Simulation summary

protolytic elimination of CH₃OH from Si(OCH₃)₄ + N₂H₄ to form Si(NHNH₂)(OCH₃)₃ in the gas phase; PBE0-D3(BJ)//ωB97X-D3(BJ) (remark: the same calculation in ωB97M-V missed its lab check on activation energies); activation enthalpy at 298 K (from separated reactants, singlet path): 95.2 kJ/mol
gas-phase Cl₂ activation by RhH(CO)₃ through oxidative addition to yield RhHCl₂(CO)₃; r2SCAN-D4//ωB97X-D3(BJ) (remark: the same calculation in ωB97M-V missed its lab check on activation energies; spin-contaminated); activation enthalpy at 298 K (from separated reactants, singlet path): 35.5 kJ/mol
protolytic elimination of H₂ from GeHF₃ + HF to form GeF₄ in the gas phase; PW6B95-D3(BJ)//ωB97X-D3(BJ) (remark: the same calculation in ωB97M-V missed its lab check on activation energies); activation enthalpy at 298 K (from separated reactants, singlet path): 152.8 kJ/mol
the gas-phase abstraction Ti(CH3)2Cp2 + NH2 → Ti(CH2)(CH3)Cp2 + NH3; PBE0-D3(BJ)//ωB97X-D3(BJ) (remark: the same calculation in ωB97M-V missed its lab check on activation energies); activation enthalpy at 298 K (from separated reactants, doublet path): -0.1 kJ/mol
Si(OCH₂)(OCH₃)₃ + H₂O abstraction channel of the gas-phase Si(OCH₃)₄ + OH reaction; PBE0-D3(BJ)//ωB97X-D3(BJ) (remark: the same calculation in ωB97M-V missed its lab check on activation energies); activation enthalpy at 298 K (from separated reactants, doublet path): -30.8 kJ/mol
the gas-phase ligand exchange SnCl2 + SiH2I2 → SnClI + SiH2ClI; PBE0-D3(BJ)//ωB97X-D3(BJ) (remark: not checked against measurements); activation enthalpy at 298 K (from separated reactants, singlet path): 22.5 kJ/mol
gas-phase ligand exchange PtH2(MeCp)(CH3) + SiH4 → PtH3(MeCp) + SiH3CH3; PBE0-D3(BJ)//ωB97X-D3(BJ) (remark: not checked against measurements; a far lower saddle may exist); activation enthalpy at 298 K (from separated reactants, singlet path): 173.9 kJ/mol
the gas-phase abstraction Ti(CH3)Cl3 + CH3 → Ti(CH2)Cl3 + CH4; CCSD(T)//ωB97X-D3(BJ) (remark: the same calculation in ωB97M-V missed its lab check on activation energies; its basis overbinds saddles with such heavy atoms, so the barrier is probably too low); activation enthalpy at 298 K (from separated reactants, doublet path): 35.7 kJ/mol
protolytic elimination of HF from GaClF₂ + HCl to form GaCl₂F in the gas phase; ωB97M-V//ωB97X-D3(BJ) (remark: this method missed its lab check on activation energies; the saddle lies below the separated products); activation enthalpy at 298 K (from separated reactants, singlet path): -30.4 kJ/mol
the gas-phase oxidative addition Ir(Me-amd)(CO) + CH3OH → IrH(Me-amd)(CH3O)(CO), Me-amd: N,N'-dimethylacetamidinate; PBE0-D3(BJ)//ωB97X-D3(BJ) (remark: the same calculation in ωB97M-V missed its lab check on activation energies); activation enthalpy at 298 K (from separated reactants, singlet path): -51.3 kJ/mol
protolytic elimination of HCl from HfCl₄ + CH₃CH₂OH to form Hf(CH₃CH₂O)Cl₃ in the gas phase; r2SCAN-D4//ωB97X-D3(BJ) (remark: the same calculation in ωB97M-V missed its lab check on activation energies; the saddle lies below the separated products); activation enthalpy at 298 K (from separated reactants, singlet path): -14.0 kJ/mol
gas-phase reaction MoH2Cp2 + SiF(OH)(OSiH3)2 → MoH(OSiF(OSiH3)2)Cp2 + H2, second reactant: a molecular model of a silanol beside a fluoride; surface modeled: silica; r2SCAN-D4//ωB97X-D3(BJ) (remark: not checked against measurements); activation enthalpy at 298 K (from separated reactants, singlet path): 133.9 kJ/mol
protolytic elimination of HCl from RhCl₃ + HBr to form RhBrCl₂ in the gas phase; PBE0-D3(BJ)//ωB97X-D3(BJ) (remark: the same calculation in ωB97M-V missed its lab check on activation energies; the saddle lies below the separated products; a ground state's spin is unsure); activation enthalpy at 298 K (from separated reactants, singlet path): -34.3 kJ/mol
gas-phase protolysis Ni(CH2CHCH2)Cp + CH3SH → Ni(CH2CHCH2)(CH3S) + CpH; r2SCAN-D4//ωB97X-D3(BJ) (remark: the same calculation in ωB97M-V missed its lab check on activation energies; the saddle lies below the separated products; part of the path wasn't followed, so the barrier may be higher); activation enthalpy at 298 K (from separated reactants, singlet path): 37.2 kJ/mol
the gas-phase ligand exchange MoO2(CH3)Br + Al(CH3)3 → MoO2(CH3)2 + Al(CH3)2Br; PBE0-D3(BJ)//ωB97X-D3(BJ) (remark: not checked against measurements; the saddle lies below the separated products; a lower saddle may exist); activation enthalpy at 298 K (from separated reactants, singlet path): -46.0 kJ/mol
vapor-phase HBr addition to MoOCl₄ producing Mo(OH)BrCl₄; ωB97M-V//ωB97X-D3(BJ) (remark: not checked against measurements); activation enthalpy at 298 K (from separated reactants, singlet path): 115.5 kJ/mol
gas-phase protolysis Ru(acac)2(CO)2 + HI → Ru(acac)I(CO)2 + Hacac, Hacac: acetylacetone (enol), acac: acetylacetonate; r2SCAN-D4//ωB97X-D3(BJ) (ωB97X-V for some structures) (remark: the same calculation in ωB97M-V missed its lab check on activation energies); activation enthalpy at 298 K (from separated reactants, singlet path): 52.6 kJ/mol
gas-phase silylation reaction MoCl₄ + Si₂Cl₆ → Mo(SiCl₃)Cl₃ + SiCl₄; ωB97M-V//ωB97X-D3(BJ) (remark: not checked against measurements); activation enthalpy at 298 K (from separated reactants, triplet path): 174.5 kJ/mol
gas-phase reaction HfCp2Cl2 + Si(NH2)4 → Hf(NH2)Cp2Cl + SiCl(NH2)3, second reactant: a molecular model of an amino group; surface modeled: silicon nitride; PW6B95-D3(BJ)//ωB97X-D3(BJ) (remark: not checked against measurements; part of the path wasn't followed, so the barrier may be higher); activation enthalpy at 298 K (from separated reactants, singlet path): 79.8 kJ/mol
gas-phase oxidative addition CuCp + H2O → CuHCp(OH); PBE0-D3(BJ)//ωB97X-D3(BJ) (remark: the same calculation in ωB97M-V missed its lab check on activation energies); activation enthalpy at 298 K (from separated reactants, singlet path): 74.7 kJ/mol
the gas-phase abstraction Ru(acac)3 + CH3 → Ru(CH3C(O)CHC(CH2)O)(acac)2 + CH4, acac: acetylacetonate; ωB97M-V//ωB97X-D3(BJ) (remark: this method missed its lab check on activation energies); activation enthalpy at 298 K (from separated reactants, triplet path): 35.7 kJ/mol
gas-phase protolysis Ru(MeCp)2 + HCl → Ru(MeCp)Cl + MeCpH, MeCpH: 1-methylcyclopentadiene; PBE0-D3(BJ)//ωB97X-D3(BJ) (remark: the same calculation in ωB97M-V missed its lab check on activation energies; the saddle lies below the separated products); activation enthalpy at 298 K (from separated reactants, singlet path): 128.2 kJ/mol
gas-phase abstraction Cu(dmap)2 + OH → Cu(CH₃N(CH₃)CH₂C(CH₃)O)(dmap) + H₂O, dmap: 1-dimethylamino-2-propoxide; r2SCAN-D4//ωB97X-D3(BJ) (remark: the same calculation in ωB97M-V missed its lab check on activation energies; spin-contaminated); activation enthalpy at 298 K (from separated reactants, singlet path): -104.1 kJ/mol
gas-phase oxidative addition Ir(hfac)(CO)2 + N2H4 → Ir(hfac)(NH2)2(CO)2, hfac: hexafluoroacetylacetonate; ωB97M-V//ωB97X-D3(BJ) (remark: this method missed its lab check on activation energies; spin-contaminated); activation enthalpy at 298 K (from separated reactants, singlet path): 179.8 kJ/mol